Computed values

Within PBE+D3, Mg4I5Br3 (Cm) is found to have a calculated smallest direct gap of 3.673 eV.

A neutral nitrogen vacancy in Hf4Al2CN (P-3m1) (32 atoms/cell) was studied in DFT (PBE), where its density of states within about 0.4 eV of the Fermi level equals 0.442 states/eV per atom.